DFT results

Task: estimate the r²SCAN+rVV10 result for Tl2Mg2USe6 in C2/m.
Answer: selenium 4p occupation number per atom 4.6 and barycentre of the filled part of the Se 4p band referenced to the valence band edge E_v -1.73 eV

Q: What does r²SCAN+rVV10 give for Ti9Te16 in P2/m?
A: The NN Ti–Te separation is 2.72 angstrom.

Q: What does DFT (r2SCAN) give for ZrPtSi3 in P2/m?
A: The NN Pt–Si separation is 2.31 angstrom, the shortest Si–Si bond length is 2.33 angstrom and the NN Zr–Si separation is 2.81 angstrom.

Task: estimate the r²SCAN+U result for TlNiP3O9 in R3.
Answer: nickel site moment 1.75 μ_B

Q: What does DFT (r2SCAN) give for La2Ag2Si3 in Cmcm?
A: The mean imaginary part of the interband dielectric function from 800 to 2500 nm is 23.

Task: estimate the r²SCAN+rVV10 result for C40H24F4N2O8Rh2 in P-1.
Answer: CBM effective mass 3.10 m₀

Q: What does DFT (r2SCAN) give for LiCa2PuS4 in P2/m?
A: The plutonium site moment is 4.71 μ_B.

Q: What does DFT (r2SCAN) give for Ti6IrBi2 in P-62m?
A: The atomic volume is 19.0 Å3/atom.

Task: estimate the DFT (r2SCAN) result for Sc6FeCo5 in Immm.
Answer: V_zz(Fe) -8.69 ×10²¹ V/m² and asymmetry parameter of the electric field gradient at Fe 0.25

Task: estimate the r²SCAN+U result for SrV2O4 in Pmmn.
Answer: vanadium 3d occupation number per atom 3.1, barycentre of the filled part of the V 3d band referenced to the valence band edge E_v -2.50 eV, oxygen 2p occupation number per atom 5.1 and barycentre of the filled part of the O 2p band referenced to the valence band edge E_v -4.28 eV

Task: estimate the DFT (r2SCAN) result for Ca2Pt2InGa3 in Cm.
Answer: average Bader charge of Ca 1.39 e, average Bader charge of Pt -1.58 e, average Bader charge of In 0.11 e and average Bader charge of Ga 0.08 e

Q: What does r²SCAN+rVV10 give for Rb2Cr2US6 in C2/m?
A: The electron DOS effective mass is 1.3 m₀, the effective density of states in the conduction band at 300 K is 3.9e+19 per cm³, the gap to the next-higher conduction band in the same spin channel is 0.45 eV, the ΔE from CBM to opposite-spin CBM is 0.87 eV, the hole effective mass is 5.4 m₀ and the hole density-of-states effective mass is 7.8 m₀.

Task: estimate the DFT (r2SCAN) result for Sr3In2(PO4)4 in P21/c.
Answer: oxygen 2p occupation number per atom 5.0 and barycentre of the filled part of the O 2p band referenced to the valence band edge E_v -2.41 eV

Task: estimate the DFT (r2SCAN) result for La8Pd5Au in I-4.
Answer: average Bader charge of La 1.28 e, average Bader charge of Pd -1.70 e and average Bader charge of Au -1.73 e

Q: What does r²SCAN+U give for Li2AgUCl8 in P-1?
A: The CBM effective mass is 17.00 m₀.

Task: estimate the DFT (r2SCAN) result for Zr3NbAl12 in P4mm.
Answer: ε_2^inter(3 eV) 18 and ε_2^inter(5 eV) 14

Q: What does DFT (r2SCAN) give for Li6CdIn in Amm2?
A: The hyperbolic bandwidth is 0.00 eV and the mean imaginary part of the interband dielectric function from 800 to 2500 nm is 37.

Q: What does r²SCAN+rVV10 shifted to the HSE06 gap give for BiClF8 in P-1?
A: The 589 nm refractive index along an indicatrix axis inclined at 25° to b is 1.55, the n(589 nm) at 29° from the a axis is 1.69 and the n(589 nm) at 7° from c is 1.75.

Task: estimate the r²SCAN+U result for KCu2Mg2V3O12 in C2/c.
Answer: largest on-site spin moment (sphere-integrated) 0.74 μ_B

Q: What does DFT (r2SCAN) give for Zr2Ti4C3S3 in C2/c?
A: The occupied S 3p band centre relative to E_F is -5.05 eV.

Task: estimate the DFT (r2SCAN) result for NiAu7 in Fm-3m.
Answer: shear modulus G 24.4 GPa, modulus of elasticity 69.8 GPa, Poisson ratio 0.43, crystal density 17.8 g/cc, bulk modulus (K) 159 GPa and universal elastic anisotropy (A_U) 0.79

Q: What does DFT (r2SCAN) give for Hf6MoZn5 in Cmmm?
A: The E_f is -0.24 eV atom⁻¹.

Q: What does DFT (r2SCAN) give for Mg2Co5PtB2 in P4/mbm?
A: The platinum site moment is 0.47 μ_B and the boron site moment is -0.06 μ_B.

Task: estimate the r²SCAN+U result for CuMgNiF6 in P42nm.
Answer: theoretical smallest direct band-gap energy E_g,dir 2.64 eV